Calculated properties

Calculations on a near-interface V_C at the polar faces of 4H-SiC under nitrided SiO2 (1.3 Å into the 4H-SiC from interface 1, the Si face, (0001), of 4H-SiC against nitrided SiO2, at a site bonded to 4 Si) with TASK (remark: one site in one model; the same calculation in HSE06 missed its lab check) yield a defect effective U parameter centered on charge state -1 of 0.02 eV.
Calculations on a freestanding 1.95 nm (100) film of OsAl (space group Pm-3m) (13-layer slab, Al-terminated on both sides) with PBEsol on rescaled r2SCAN geometries (remark: not checked against measurements) yield an E − E_bulk per atom (0 K, μ of excess atoms set to that of metallic Al) of 0.093 eV per atom and an excess energy per unit nominal surface area at 0 K with metallic aluminum as the reference for surplus atoms of 1.08 J m-2.
With r2SCAN molecular dynamics, we obtain for the recoil ejection of OH from the surface of GaAs(110):OH,H (OH on each top Ga, H on each top As) (4.743 eV center-of-mass recoil of OH along the outward normal, with its O atom 0.49 Å below the highest atom and 1 O-Ga bond to the substrate, cell area 1.35 nm², T = 0 K, one trajectory) a maximum displacement magnitude among slab atoms when the OH has just cleared the surface of 0.75 Å.
With LC-ωPBE-D3(BJ)/SMD//B3LYP-D4, we obtain for aqueous Al-O scission with HF2⁻ as the etching species (Al(OH)F(H2O)-OAl(OH)2(H2O) cluster for Al2O3) (1 M etchant, 3 more waters treated explicitly, bond from the metal to the incoming group forms first) (remark: this method missed its lab check; includes the metal's uptake of water; the metal may hold too few waters; forms with a further bridge, which can be much lower, were left out) a ΔGRC relative to isolated reactants (T = 25 °C) of -24.3 kJ mol⁻¹ and a relative Gibbs energy of TS1 (Al-F formation, 25 °C, separated reactants taken as zero) of 2.6 kJ mol⁻¹.
Calculations on the Zr_Hf–Sc_Hf center in m-HfO2 (charge +1, spin 1, about C1 symmetry, nucleus: O with 3 Hf at 2.04 to 2.20 Å, 4.03 Å from the atom with the most spin) with r2SCAN on HSE06 geometries yield a ¹⁷O quadrupolar coupling constant CQ of -2.28 MHz and an atomic spin population (Voronoi partitioning) of 0.121 electrons.
Calculations on Al(CH3)2Cl on Al-terminated Al3Ta(110) with 7.2 Br atoms per nm² preadsorbed (A = 1.4 nm²) with rev-vdW-DF2 (remark: this method missed its lab check on clean surfaces; the surface itself rearranges; the layer rearranges into a lower form than its reference; may include a further rebuilding of the surface) yield a ΔE_ads (negative for stable adsorption) of -0.56 eV.
Calculations on the aqueous cleavage of the Si-O bond of Si(OH)3-OB(OH)3⁻ (a cluster model of borosilicate glass) by water (helped by NH3) (3 additional explicit H₂O, etchant at 1 mol L⁻¹, associative reaction path) with ωB97M-V/SMD//B3LYP-D4 (remark: this method missed its lab check) yield a ΔGRC relative to isolated reactants (T = 25 °C) of 27.4 kJ mol⁻¹, a ΔG‡(TS1) vs. separated reactants (Si–O formation + H transfer, 25 °C) of 64.6 kJ mol⁻¹, a Gibbs free energy at 25 °C of adduct intermediate Int1 referenced to the infinitely separated reactants of 59.3 kJ mol⁻¹, a second-intermediate free energy referenced to the free reactants (adduct, 25 °C) of 44.6 kJ mol⁻¹, a Gibbs free energy of TS3 (Si-O bond cleavage) relative to the separated reactants at 25 °C of 49.0 kJ mol⁻¹ and a Gibbs free energy of the product complex relative to the separated reactants at 25 °C of 21.6 kJ mol⁻¹.
Calculations on the reaction CH3C(CH2)N* → CH3CN* + CH2* on Si-terminated CoSi2(111) precovered with 16.1 Si per nm² (1.12 nm² cell) with rev-vdW-DF2 (remark: this method missed its lab check on clean surfaces' barriers) yield an intrinsic activation energy of the surface step, from the adsorbed reactant of 1.89 eV, a reverse barrier referenced to the products adsorbed separately of 0.54 eV and a change in apparent activation energy relative to the clean surface, both measured from the gas phase of 0.69 eV.
With r2SCAN+rVV10//rev-vdW-DF2, we obtain for COD* on Rh(100) (cod: 1,5-cyclooctadiene) (remark: the same calculation in rev-vdW-DF2 missed its lab check on binding energies) a harmonic free energy of adsorption at 10 Pa and 200 °C of -1.51 eV, a harmonic free energy of adsorption at 10 Pa and 300 °C of -1.22 eV and a harmonic free energy of adsorption at 10 Pa and 400 °C of -0.93 eV.
With r2SCAN meta-GGA, we obtain for Fe_Ta in Ta2N (space group P-31m) (remark: not checked against measurements) a solution energy of Fe relative to bulk Fe and bulk Ta of 1.98 eV.
With LAK ΔSCF on r2SCAN geometries, we obtain for a Ga atom (with a share of the trapped electrons; neighbours O at 1.87, 1.99 and 2.01 Å; nearest metal Ga at 2.53 Å; 1.18 Å from the defect) at an O vacancy with one H 2.0 Å away (charge -1; as H on metal; the missing O was bonded to 3 Ga; the metals nearest to the vacant site are Ga at 1.2 Å, Ga at 1.5 Å, Ga at 2.9 Å, Ga at 3.3 Å and Ga at 3.5 Å) in amorphous Ga-Zn oxide (Ga:Zn = 5:1) (remark: not checked against measurements; a learned potential made the glass; metals trap two of the electrons; includes a lasting rearrangement of the glass; without the cell's charged background, about 0.2 eV higher per unit of positive charge) a core-electron binding energy shift ΔCEBE of Ga 2p from the Ga mean in the defect-free film of -0.33 eV.
With rev-vdW-DF2, we obtain for the reaction Co(CH2CHCH2)(CO)3* → Co(CH2CHCH2)(CO)2* + CO* on Co/Si-terminated CoSi(100) precovered with 2.6 N(CH3)2 per nm² (1.56 nm² cell) (remark: this method missed its lab check on clean surfaces' barriers; an adsorbed state may be short-lived) an intrinsic activation energy of the surface step, from the adsorbed reactant of 0.15 eV.
Calculations on a surface N atom (bonded to H and Si, and to Si of the adsorbate; donating an H bond to N; level with the adsorbate-free surface's top heavy atom) beside the adsorbed product of the step N-H* + SiH3(NSi2H6) → N-SiH2(NSi2H6)* + H2 on β-Si3N4(0001) surface with 6.0 NH2 and 6.0 NH groups per nm² (coverage = 0.67/nm2) with r2SCAN+rVV10 (remark: the product may have lower forms) yield a d_N-H of 1.02 Å, a d_N-Si of 1.73 Å, a N–Si bond length to the adsorbate of 1.70 Å and a d(H···N) of the donated H-bond of 1.98 Å.
With rev-vdW-DF2, we obtain for SiHI2 adsorbed on a silicon-terminated C54 TiSi2(111) surface already carrying 10.3 CH3 per square nanometer (A = 1.36 nm²) (remark: the surface itself rearranges; includes a transfer of charge that depends on the cell, and is probably overstated; the layer has a lower arrangement that the search missed; may include a further rebuilding of the surface) a maximum I-Si bond length within the adsorbate of 2.62 Å and a Si–H bond distance in the adsorbate of 1.52 Å.
Calculations on near-interface Zn_Al in an a-Al2O3/a-InGa3Zn2O8 stack (z = 2.0 Å into a-Al2O3 (z = 0 at interface 2), bonding neighbors: 4 O) with HSE06 hybrid DFT (remark: one site in one model) yield a total spin magnetic moment (q = +1) of 0.00 μB, a nearest-neighbor distance of the Zn atom, to O, charge state +1 of 1.876 Å and a net atomic charge on the Zn atom from IAO population analysis, charge state +1 of 1.56 e.
With r2SCAN+rVV10, we obtain for a single Pt adatom on Nb(100) a shortest distance to an Nb atom at the most stable adsorption site of 2.68 Å, a vertical adatom height in the most favourable adsorption site, referenced to the clean surface's outermost atom of 1.54 Å, a Bader charge in the ground-state adsorption site of -1.24 e and an absolute Hirshfeld spin moment of the adatom at its most stable site of 0.00 μB.
Calculations on W_Al in wurtzite AlN (space group P6_3mc) (charge +1, spin 1, about C3v symmetry, nucleus: N with 4 Al at 1.91 to 1.99 Å and 1 W at 2.72 Å, 2.72 Å from the atom with the most spin) with PBEsol on HSE06 geometries yield an isotropic hyperfine parameter A_iso of ¹⁴N of -0.17 MHz, a ¹⁴N anisotropic hyperfine constant b (A∥ = a + 2b) of -0.09 MHz, a CQ(¹⁴N) of 0.99 MHz and an atomic spin population (Voronoi partitioning) of 0.014 electrons.
With r2SCAN meta-GGA, we obtain for CdTe (space group F-43m) doped with 9.0×10²⁰ cm⁻³ Li occupying 6.25% of the Cd sublattice (periodic dopant array, charge state q = 0, cell fixed to the undoped r2SCAN+rVV10 lattice, no SOC) (remark: not checked against measurements) a Fermi level position below the valence band maximum of the undoped host at the same hole concentration with a jellium background of 0.196 eV.
With PBEsol on rescaled r2SCAN geometries, we obtain for a free-standing 0.71 nm thick (111) film of Ag (space group Fm-3m) (3 atomic layers, with 6.9 N atoms/nm² adsorbed in an ordered layer on the top face) a density of states at the Fermi energy per conductor atom of 0.423 states/(eV atom).
Calculations on an In atom (with a share of the trapped electrons; neighbours O at 2.18, 2.21, 2.24 and 2.31 Å; nearest metal In at 2.81 Å; 2.14 Å from the defect) at an O vacancy holding one H (charge -1; as H on metal; the missing O was bonded to 3 In and 1 Zn; nearest metals In at 1.9 Å, In at 2.1 Å, In at 2.6 Å, Zn at 2.7 Å and In at 2.9 Å) in amorphous indium zinc oxide with an atomic In:Zn ratio of 2:1 with HSE06 on r2SCAN geometries (remark: such values missed their lab check, which had only other elements; a learned potential made the glass; it may ionize in a larger cell; metals trap two of the electrons, and in HSE06 such forms are almost never as stable as charge +1; the sign means little, as η is near 1) yield a quadrupole coupling constant C_Q of ¹¹⁵In of -118 MHz and an asymmetry parameter of the nuclear quadrupole interaction of 0.87.
Calculations on vacancy-compensated Ca-doped Pca2₁ Hf0.25Zr0.75O2, Ca on 3.12% of cation sites and vacancies on 1.56% of O sites (unstressed, one Zr24Hf7CaO63 SQS, uniform polarization inversion, SA-type oxygen displacement across the cation planes, Pbcm structure on the path) with r2SCAN meta-GGA (remark: not checked against measurements) yield a polarization switching barrier of 150.2 meV per formula unit, an energy of the polarization-reversed state with respect to the starting state, for a fixed dopant arrangement of 0.2 meV per formula unit and a switched charge density along c divided by two (Ps) of 66.7 μC/cm².
Calculations on CHC(a) → C2(a) + H(a) on the Al-terminated (10-11) face of Ni2Al3 with rev-vdW-DF2 yield a C-H separation at the saddle point for the dissociating bond of 1.71 Å, a magnitude of the TS imaginary frequency with the slab atoms held fixed of 767 cm-1, a net charge on the adsorbate at the saddle point (Bader partitioning) of -2.53 e and a ZPVE correction to the forward barrier height of -0.12 eV.
With r2SCAN meta-GGA, we obtain for an O atom (bonded to 2 In and 1 Ga; to 3 In and 1 Ga without the defect; 2.29 Å from the defect) at an O vacancy (charge +2; the missing O was bonded to 2 In and 1 Ga; nearest metals Ga at 2.0 Å, In at 2.2 Å, In at 2.6 Å, In at 3.0 Å and Ga at 3.4 Å) in amorphous In-Ga oxide (In:Ga = 2:1) (remark: such values missed their lab check; a learned potential made the glass) a C_Q(¹⁷O) of 5.33 MHz and an asymmetry parameter of the nuclear quadrupole interaction of 0.07.
With DD-r2SCAN, we obtain for C on Ge's site next to C on Ge's site in diamond-cubic Ge (space group Fd-3m) (net spin 0 μB at charge -2 and 1 μB at charge -3, in a metastable form at charge -2) (remark: a lower electronic state was found; the pair isn't bound at some charges; such values missed their lab check) an E(q = -2, Req of q = -3) − E(q = -2, Req of q = -2) of 0.11 eV, an electron–phonon coupling strength (Huang–Rhys factor) in charge state -2, from the geometry of charge state -3 of 6.5, an effective phonon energy ħΩ in charge state -2, along the -2/-3 configuration coordinate of 16 meV, an E(q = -3, Req of q = -2) − E(q = -3, Req of q = -3) of 0.13 eV, an electron–phonon coupling strength (Huang–Rhys factor) in charge state -3, from the geometry of charge state -2 of 7.3 and an effective phonon energy ħΩ in charge state -3, along the -2/-3 configuration coordinate of 18 meV.